Calculated properties

When a gain peak (mostly the O-H stretch of hydrogen-bonded OH bonded to Si) in the infrared difference spectrum (after less before, reacting groups only, field normal to the surface, 20 cm-1 line width) of the step O-MoOCl3* + H2O → O-MoOCl2(OH)* + HCl (earlier: MoOCl4 binds at O-H and loses Cl as HCl) on α-cristobalite SiO2(101) surface with 4.9 single silanol groups per nm² (supercell cross-section 1.6 nm²) is calculated with r2SCAN+rVV10 (remark: not checked against measurements; the product may have lower forms), the integrated absorption intensity A gained per cell, as for one IR line of equal height is 260 km/mol.